When a sheet of S1 Se3 Si1 Sn1 (lattice fixed to that of SnGeSSe3) is calculated with r2SCAN (remark: without LO-TO splitting), the top optical phonon is 410 cm-1.
We ran SevenNet-0 (machine-learned potential) on the Nb-Mo compound NbMo (Pm-3m, cubic) (remark: without LO-TO splitting) and found that its top optical phonon is 134 cm-1.
We ran PBEsol on KTlI2 (potassium thallium iodide) (P-3m1, trigonal) (remark: without LO-TO splitting) and found that its top optical phonon is 116 cm-1.
When the Ni-Cu-Al compound Ni2Cu3Al2 (R3m, rhombohedral) is calculated with EAM (force field) (remark: doubtful: it relaxed to a cell whose proportions differ from the given one's by over 8%; without LO-TO splitting), the top optical phonon is 280 cm-1.
When Cd2 Se1 Te1 (R3m, rhombohedral) is calculated with PBEsol (remark: without LO-TO splitting), the top optical phonon is 176 cm-1.
We ran PBE+D3 on Ag2PbAsI (P3m1) (remark: without LO-TO splitting) and found that its top optical phonon is 185 cm-1.
We ran PBE on NaSb (Fd-3m) (remark: without LO-TO splitting) and found that its top optical phonon is 141 cm-1.
We ran PBEsol on PbZrO3 (lead zirconium oxide) (Amm2, orthorhombic) ((100) biaxial strain, ε = +3%) (remark: without LO-TO splitting) and found that its top optical phonon is 560 cm-1.